First-principles data

formula  symmetry  case  method  remark  result
amorphous phase of In-Ga-Zn-O with 5:1:6 cation stoichiometry  -  O atom (bonded to 4 Zn; 3.15 Å from the defect) at an O vacancy with one H 2.7 Å away (charge -1; as H on metal; the missing O was bonded to 1 In, 1 Ga and 1 Zn; the metals nearest to the vacant site are Ga at 1.6 Å, Zn at 1.7 Å, In at 2.3 Å, Zn at 3.2 Å and Zn at 3.7 Å)  HSE06 on r2SCAN geometries  such values missed their lab check; a learned potential made the glass; it may ionize in a larger cell; metals trap two of the electrons, and in HSE06 such forms are almost never as stable as charge +1  oxygen-17 quadrupolar coupling C_Q -2.79 MHz
amorphous In-Ga mixed oxide with a molar In-to-Ga ratio of 2:1  -  In atom (bonded to 6 O at 2.06 to 2.30 Å) (the higher in coupling of 2 such), defect-free, quenched sample 7  r²SCAN  such values missed their lab check, which had only other elements; a learned potential made the glass  ¹¹⁵In quadrupole coupling C_Q (eQV_zz/h) -182 MHz; EFG asymmetry parameter η 0.41
Pb adatom on free-standing 1L 1H-WS₂ with one top-face S atom exchanged for O  -  -  RPBE on r2SCAN+rVV10 geometries  not checked against measurements; assumes that the spin changes freely  top-to-bottom penetration barrier (Eb) from the as-landed adsorbed state 8.67 eV; bottom-to-top penetration barrier (Eb) from the as-landed adsorbed state 8.78 eV
reaction RuCl₄* → RuCl₃* + Cl* on Al-terminated RuAl(100) precovered with 6.5 CH₃ per nm²  -  1.07 nm² cell  rev-vdW-DF2  the layer rearranges into a higher form than its reference, and a lower one may exist  ruthenium-chlorine distance in the activated complex (bond being broken) 3.18 Å; magnitude of the imaginary vibrational wavenumber at the saddle point, slab kept rigid 77 cm-1; net adsorbate charge at the transition state from Bader analysis -2.64 e; zero-point energy correction to the forward activation energy -0.02 eV
gas-phase dissociation Ti(OMe)4(AsH3) → Ti(OMe)4 + AsH3  -  -  PBE0-D3(BJ)//ωB97X-D3(BJ)  not checked against measurements  bond dissociation energy at 0 K 0.12 eV
ZrSi2  Cmcm  free-standing 2.48 nm thick (010) film, 16 atomic layers, both faces Si-terminated and cut 2.14 Å above the next Zr layer, 300 K, current along [100]  PBEsol + non-self-consistent spin-orbit coupling on rescaled r2SCAN geometries  not checked against measurements  ballistic electrical conductance per unit transverse length 12.3 G₀/nm; ballistic conductance normalised to cross-sectional area 0.387 ×10¹⁵ S/m²; ballistic conductance per unit area normalised by its bulk value 1.14; electrical conductivity normalized to the bulk value for the same constant relaxation time 0.905
2×1-reconstructed Si₀.₅Ge₀.₅(100) surface, one Cl per dimer atom  -  etch step (*Ge)2SiCl2 + Cl(g) → (*Ge)SiCl3 + *Ge• (Cl• breaking the Si-Ge back bond, from the Si side; once the site has reacted with 1 Cl2), at a site where one Si atom starts bonded to Cl at 2.03, Cl at 2.09, Ge at 2.37, Ge at 2.43 Å, 1.22 nm² cell  r2SCAN+rVV10  not checked against measurements; includes the strain of a crowded layer; one random arrangement of the alloy; without the halogen atom's spin-orbit coupling  ΔE_ads before reaction (negative if bound) -0.43 eV
amorphous Ga-Zn oxide (Ga:Zn = 1:2)  -  O atom (bonded to 1 Ga and 2 Zn; 2.82 Å from the defect) at an O vacancy (charge 0; the missing O was bonded to 1 Ga and 3 Zn; nearest metals Zn at 1.5 Å, Ga at 1.7 Å, Zn at 2.2 Å, Zn at 2.2 Å and Zn at 3.3 Å)  r²SCAN  such values missed their lab check; a learned potential made the glass  oxygen-17 quadrupolar coupling C_Q 4.92 MHz; EFG asymmetry parameter η 0.70
rearranged form of bare monoclinic HfO2(001), then modified (added HCl: 0.9 per nm²)  -  recoil ejection of Cl from the surface, kick along the outward normal to the Cl atom, which has 2 Cl-Hf bonds to the surface and lies 0.86 Å below the highest atom, 1.06 nm² cell at 0 K, one trajectory after a recoil of 6.909 eV  r2SCAN molecular dynamics  the fragment may still share charge with the slab where its flight was stopped  vertical rise Δz of Cl at 8.71 fs 0.53 Å; vertical rise Δz of Cl at 17.71 fs 1.04 Å; vertical rise Δz of Cl at 26.71 fs 1.52 Å; vertical rise Δz of Cl at 37.21 fs 2.02 Å; vertical rise Δz of Cl at 49.21 fs 2.53 Å; vertical rise Δz of Cl at 62.71 fs 3.04 Å
reaction TiI₄* → TiI₃* + I* on Al-terminated Al₃Ti(110) precovered with 5.7 C₂H₅ per nm²  -  1.4 nm² cell  harmonic transition-state theory on optB88-vdW//rev-vdW-DF2  the same calculation in rev-vdW-DF2 missed its lab check on clean surfaces' barriers; the saddle has no imaginary mode on a rigid slab; the program warned about an electronic state; the layer rearranges into a higher form than its reference, and a lower one may exist; may be too fast, as any rise to the separated fragments isn't counted  lg(k_fwd/s⁻¹) at 200 °C 1.3; lg(k_fwd/s⁻¹) at 300 °C 3.2; lg(k_fwd/s⁻¹) at 400 °C 4.6; log10(sr) at 300 °C, with sr the reactive sticking coefficient without blocking by the layer -8.5
reaction intermediate of Ta(CH₃)Cl₄ + Al(CH₃)₃ → Ta(CH₃)₂Cl₃ + Al(CH₃)₂Cl (ligand exchange, gas phase)  -  singlet, with both the old and the new bonds  ωB97M-V//ωB97X-D3(BJ)  not checked against measurements  298 K enthalpy referenced to the isolated reactants -59.9 kJ/mol
clean (101) face of TiO₂ in the anatase structure  -  surface Ti atom (bonded to 5 O, and to N of the adsorbate; 0.6 Å below the adsorbate-free surface's top heavy atom) beside intact adsorbed SiMe3(NMe2), coverage 0.86 per nm²  r2SCAN on r2SCAN+rVV10 geometries  -  ground-state QTAIM charge of Ti 2.29 e